Computed values

Calculations on an ultrathin sheet of gallium mononitride (GaN) with rSCAN yield an electron affinity (EA) of 3.15 eV.
With HSE06@PBE, we obtain for an ultrathin sheet of La2GeBr2 an electron affinity (EA) of 4.01 eV.
Calculations on an ultrathin sheet of LaOBiS2 with HSE06@PBE yield an electron affinity (EA) of 4.23 eV.
With PBE, we obtain for a sheet of InGaSe2 (+1.6% uniaxial strain along a shortest lattice vector) (remark: doubtful) an electron affinity (EA) of 4.51 eV.